Computed values

Within PET-MAD-S 1.6 (machine-learned potential), ZrWO5 [No. 107] is found to have a lowest zone-centre optic mode frequency (negative when imaginary) of -172.4 cm⁻¹.

Within DFT-PBEsol, CuGaO2 [P3m1] (on the lattice of CuAlO2) is found to have a mean magnitude of the group velocity on the Fermi surface of 1.065 10⁵ m/s.

Within LDA+SOC, an ultrathin sheet of W2S3Se is found to have a VBM depth below vacuum of 5.6 eV.

Within DFT-PBEsol, CaAl2Si2-type BaCd2As2 [No. 164] is found to have a stiffness matrix element C44 of 25.26 GPa, a Hill-averaged Poisson ratio of 0.264, a polycrystalline longitudinal elastic wave velocity vl of 3.771 km s⁻¹, an aggregate shear-wave velocity VS of 2.137 km s⁻¹ and a Debye temperature derived from elastic moduli of 236.0 K.

MgZn5STe5 [No. 156] (at the lattice parameters of CdZn5STe5) was studied in DFT-PBEsol, where its GH equals 19.97 GPa, its VRH-averaged elastic modulus E equals 52.64 GPa, its stiffness matrix element C11 equals 75.91 GPa, its stiffness matrix element C12 equals 35.63 GPa and its stiffness matrix element C13 equals 28.64 GPa.

Sn2PtSe6 [No. 164] was studied in rev-vdW-DF2, where its V/N equals 25 A^3/atom.

PbHf3O4H6 [No. 225] (under an applied pressure of 12 GPa) was studied in DFT-PBEsol, where its V/N equals 10 A^3/atom.

PbInO3 [Pm-3m] was studied in rSCAN, where its theoretical bandgap equals 0.0 eV.